First-principles data

crystal & space group & method & remark & highest optical phonon frequency at Γ [cm-1] \\
\hline
B2Al3P2As3 & Imm2 & PET-MAD-S 1.6 (machine-learned potential) & without LO-TO splitting & 647 \\
Zn2Ta & Fd-3m & DFT-PBE & without LO-TO splitting & 330 \\